[DD-PBE0 on HSE06 geometries] GaN (gallium mononitride), potassium-for-gallium substitution, charge +1, spin 3/2, about Cs symmetry, nucleus: Ga with 4 N at 1.93 to 1.95 Å, 1.95 Å from the atom with the most spin (remark: a state with opposed spins is lower; the ground state is unsure; the isotropic part lacks core polarization): A_iso(⁶⁹Ga) = -28.4 MHz, b(⁶⁹Ga) (axial hf term, A∥ = a + 2b) = -0.35 MHz
[BEEF-vdW on rescaled rev-vdW-DF2 geometries] diffusion of subsurface H toward the stepped Rh(211) surface, 1.4 × 10¹⁴ H atoms/cm², migration from the most favorable site 2.15–4.3 Å deep to the most favorable one no deeper than 2.15 Å (remark: the same calculation in rev-vdW-DF2 missed its lab check): overall activation barrier Ea (not ZPE-corrected) = 0.39 eV
[DFT (r2SCAN)] an extra Co atom in amorphous GeO2, charge +2, Fermi level at mid-gap, mean over cells' lowest sites (remark: not checked against measurements; a learned potential made the glass): solution energy relative to bulk Co = 0.18 eV, E_sol (ref. free Co atom) = -4.45 eV
[ωB97M-V//ωB97X-D3(BJ) (ωB97X-V for some structures)] bimolecular gas-phase exchange Mo(CH3)F5 + Al(CH3)3 → Mo(CH3)2F4 + Al(CH3)2F (remark: not checked against measurements): enthalpy barrier at 298 K with respect to the free reactants on the singlet potential energy surface = -39.6 kJ mol⁻¹
[DFT (r2SCAN)] amorphous multicomponent oxide with In, Ga and Zn cations in a mole ratio of 5:1:3, O atom (bonded to 3 In and 1 Zn; 3.00 Å from the defect) at two interstitial H from a split H2 (charge 0; as one H on metal and a hydroxyl; the metals nearest to either H are Zn at 1.7 Å, Zn at 2.0 Å, In at 2.5 Å, In at 2.6 Å and In at 2.6 Å) (remark: not checked against measurements; a learned potential made the glass; with the core hole its sign may differ): initial-state ΔBE(O 1s) vs. the O mean in the defect-free film = -0.04 eV, O 1s binding energy shift without final-state effects, relative to the same atom in the absence of the defect = -0.08 eV
[LAK on r2SCAN geometries] amorphous In-Ga-Zn oxide (In:Ga:Zn = 1:1:2), O atom (bonded to 1 Ga and 2 Zn; 2.92 Å from the defect) at an O vacancy holding one H (charge +1; as H on metal; the missing O was bonded to 1 Ga and 2 Zn; nearest metals Ga at 1.9 Å, Zn at 1.9 Å, Zn at 2.5 Å, Ga at 3.3 Å and Zn at 3.4 Å) (remark: such values missed their lab check; a learned potential made the glass): C_Q (e²qQ/h) of ¹⁷O = 3.69 MHz
[PBE0-D3(BJ)/SMD//B3LYP-D4 with no outer waters] the aqueous conversion of [WO3(C2H3NO2)]²⁻ (distorted trigonal bipyramidal, singlet, ligand bound by 1 O on N and 1 carbonyl O) to [WO3(C2H4NO2)(OH)]²⁻ (octahedral, singlet, ligand bound by 1 O on N and 1 carbonyl O, protonated at amide N), balanced by liquid water; ligand, in any protonation state: acetohydroxamate (remark: not checked against measurements): standard Gibbs free energy change at 25 °C = 25.7 kJ mol⁻¹
[DFT (r2SCAN)] wurtzite AlN with Ga on 12.5% of the cation sites and Lu on 12.5% of the cation sites, stress-free, one quasi-random Al36Ga6Lu6N48 cell, uniform polarization reversal through the layered hexagonal structure (remark: the same calculation in r2SCAN+rVV10 missed its lab check; real films switch at far lower fields): intrinsic coercive field from the maximum slope of the switching path, forward = 29.5 MV/cm, ideal coercive field from the steepest point of the switching energy profile, backward = 30.0 MV/cm
[DFT (r2SCAN)] baddeleyite-type hafnium(IV) oxide, defect pair of a magnesium-for-hafnium substitution and a tantalum-for-hafnium substitution, lowest-energy configuration for each charge state (remark: the pair may not be bound; one charge would lose its carrier to a band; not checked against measurements): (-2/-3) charge transition level above the VBM = 4.77 eV, rate of change with pressure of ET − EV for the (-2/-3) level = 30 meV/GPa, rate of change with pressure of EC − ET for the (-2/-3) level = -24 meV/GPa
[r2SCAN ΔSCF on r2SCAN+rVV10 geometries] adsorbate-free Pd (111) facet, surface Pd atom (bonded to 9 Pd, and to Ga of the adsorbate; level with the adsorbate-free surface's top heavy atom; one of 3 alike) beside reacted GaMe3 (split into CH3Ga (on Pd) and 2 × CH3 (on Pd)), adsorption density 0.95 nm⁻² (remark: its lab check passed, but had no case like this; other products may be lower): Pd 3d5/2 binding energy (referenced to the Fermi level, calibrated to one measured line) = 335.39 eV, Pd 3d5/2 relative binding energy (substrate line set to zero) = 0.30 eV, Pd 3d5/2 BE shift from the substrate line (initial-state part only) = -0.11 eV, final-state (screening) contribution to the Pd 3d5/2 binding energy shift from the substrate line = 0.41 eV
[r2SCAN+rVV10] bare Ir(111), band of the symmetric Ir-O stretch of O bonded to three Ir (one mode per cell) at the reacting site after the step RuO4 → RuO3* + O*, 1.0 nm² cell (remark: the product may have lower forms): bond length averaged over the stretching bonds = 2.043 Å, longitudinal interatomic force constant (Cartesian IFC) of the bond = 8.1 eV/Å²
[DFT (r2SCAN)] zinc-blende AlAs (F-43m), O on As's site, charge +1, C3v symmetry, local vibrational mode: the 2nd highest of 5 (remark: the structure may be metastable in r2SCAN; may lie within the host's longitudinal optical band): fractional contribution to the mode's kinetic energy from the largest contributor of 3 aluminum atoms 1.94 Å from the defect's oxygen = 0.20, proportion of the vibrational mode's kinetic energy carried by an Al neighbour 1.94 Å away from the O of the defect (2nd greatest share of 3 such neighbours) = 0.20, mode kinetic energy fraction on the defect O = 0.19, fraction of the mode's kinetic energy on an Al atom 1.94 Å from the defect's O (3rd largest fraction among 3 such atoms) = 0.19
[HISS] Ge dangling bond (backed by two Ge and one O) with added O near the interface of GeO2 on Ge(001), at a depth of 0.8 Å in the Ge from interface 1 (remark: one site in one model; the site was built around H, so may be tight; a lower structure may be missing; the passivant also bonds to other atoms; its depth differs with its charge; not checked against measurements): energy of the passivation reaction with respect to free O2 molecules, for a Fermi level at the center of the Ge bandgap (negative values exothermic) = -2.41 eV, ΔEr of passivation by H2O releasing H2 (ΔEr < 0 exothermic), EF = midgap of Ge = 0.35 eV
[r2SCAN+rVV10] monoclinic (P21/c) HfO2 with Si on 3.12% of the cation sites and Sn on 3.12% of the cation sites, stress-free, one quasi-random Hf30SiSnO64 cell: average bond length of Si = 1.790 Å, average bond length of Sn = 2.092 Å
[DFT (r2SCAN)] amorphous multicomponent oxide with In, Ga and Zn cations in a mole ratio of 2:1:1, O atom (bonded to 2 In and 1 Ga; 3.38 Å from the defect) at an O vacancy with one H 2.6 Å away (charge -1; as H on metal; the missing O was bonded to 3 In; the metals nearest to the vacant site are In at 1.7 Å, In at 1.8 Å, In at 2.3 Å, In at 3.1 Å and Ga at 3.4 Å) (remark: not checked against measurements; a learned potential made the glass; it may ionize in a larger cell; metals trap two of the electrons, and in HSE06 such forms are almost never as stable as charge +1; without the cell's charged background, about 0.2 eV higher per unit of positive charge; with the core hole its sign may differ): initial-state ΔBE(O 1s) vs. the O mean in the defect-free film = -0.20 eV, O 1s binding energy shift without final-state effects, relative to the same atom in the absence of the defect = 0.01 eV
[HSE06 on r2SCAN+rVV10 geometries] polar orthorhombic (Pca21) HfO2 with Ce on 12.5% of the cation sites, (001)-oriented film at +2% epitaxial strain, biaxial, one Hf28Ce4O64 special quasirandom structure, uniform switching through the Pbcm phase, oxygen ions passing through the cation planes (remark: not checked against measurements): ΔEsw (switching barrier) = 204.8 meV per formula unit
[harmonic transition-state theory on rev-vdW-DF2] the reaction Si3H8* → SiH3SiH2* + SiH3* on Si-terminated tetragonal MoSi2(112) precovered with 6.5 Br per nm², 1.24 nm² cell (remark: this method missed its lab check on clean surfaces' barriers; the surface itself rearranges; the layer has a lower arrangement that the search missed; the barrier may be too high, as the path starts above the reactants' lowest state; the layer rearranges into a higher form than its reference, and a lower one may exist): log10 of the forward rate constant in s⁻¹ at 200 °C = -8.1, log10 of the forward rate constant in s⁻¹ at 300 °C = -4.8, log10 of the forward rate constant in s⁻¹ at 400 °C = -2.5
[r2SCAN on HSE06 geometries] bixbyite In2O3 (Ia-3), Hf on In's site next to interstitial F, charge +1, spin 1/2, on the In site with 6 O at a mean 2.19 Å, about C1 symmetry, nucleus: Hf with 1 F at 2.07 Å and 6 O at 2.07 to 2.17 Å, part of the defect, 2.12 Å from the atom with the most spin (remark: a lower, rearranged state exists; the isotropic part lacks core polarization): ¹⁷⁷Hf Fermi contact hyperfine interaction = -15.3 MHz, axial part (A∥ − A_iso)/2 of the ¹⁷⁷Hf hyperfine tensor = 0.49 MHz
[DFT (r2SCAN)] AuAl2 (gold dialuminide) (Fm-3m), sulfur at an interstitial site, most stable site, S replaces Au and kicks it off its lattice site, S bonded to 4 Al, displaced Au off-lattice, S referenced to S2 gas (remark: not checked against measurements; the lowest interstitial has a host atom off its site, which may take a high barrier to reach; in the undisturbed crystal it would dissolve less, bind to vacancies more strongly and perhaps move faster): energy of solution ΔE_sol (ZPE not included) = 1.07 eV, dissolution energy including zero-point vibrational energy = 1.08 eV
[r2SCAN on HSE06 geometries] InGaZnO4 (indium gallium zinc oxide) (P2/m), manganese-for-gallium substitution, Ga and Zn ordered in rows, charge -1, spin 5/2, about Cs symmetry, nucleus: O with 2 Zn at 1.93 Å, 1 Ga at 2.01 Å and 1 Mn at 2.06 Å, 2.06 Å from the atom with the most spin: CQ(¹⁷O) = 1.17 MHz, net unpaired spin inside the atomic Voronoi polyhedron = 0.076 electrons
[hybrid DFT (HSE06)] rutile TiO2 (P42/mnm), Mg on Ti's site next to interstitial H, charge 0, spin 1/2, about C1 symmetry, nucleus: H with 1 O at 0.98 Å and 1 Ti at 2.37 Å, part of the defect, 3.3 Å from the atom with the most spin (remark: this charge is never the stable one): ¹H A-tensor principal component of least magnitude = -1.77 MHz, intermediate-magnitude principal value of the ¹H hyperfine tensor = -1.86 MHz, largest-magnitude principal value of the ¹H hyperfine tensor = 3.79 MHz
[PBEsol ΔSCF on r2SCAN geometries] 2H-WSe2 (P63/mmc), Ta on W's site next to a vacancy of Se, 2H polytype, at the measured lattice, charge -1, atom: W with 5 Se at 2.50 to 2.54 Å and 1 Ta at 3.09 Å, 2.5 Å from the defect (remark: such values missed their lab check, which had only other elements): W 4f core-level shift relative to the perfect crystal = -0.50 eV
[hybrid DFT (HSE06)] interstitial H near the interface of amorphous La2O3 on amorphous SiO2, 5.5 Å into the amorphous La2O3 from interface 1, bonded to 1 La + 1 O at charge +2, bonded to 4 La at charge -1, Fermi level at the VBM of amorphous La2O3, against H2 molecules (remark: one site in one model; not converged with the cell's size; its depth differs with its charge; not checked against measurements): E_f (q = -1) = 3.26 eV
[HSE06 on r2SCAN geometries] amorphous multicomponent oxide with In, Ga and Zn cations in a mole ratio of 1:4:1, Ga atom (with a share of the trapped electrons; neighbours O at 1.83, 1.88 and 1.94 Å; nearest metal Zn at 2.40 Å; 1.74 Å from the defect) at an O vacancy (charge 0; the missing O was bonded to 1 Ga and 2 Zn; nearest metals Zn at 1.5 Å, Ga at 1.7 Å, Zn at 1.9 Å, Ga at 3.2 Å and In at 3.6 Å) (remark: such values missed their lab check; a learned potential made the glass; includes a lasting rearrangement of the glass): NQCC C_Q for Ga-71 = -20.3 MHz, electric field gradient asymmetry parameter = 0.88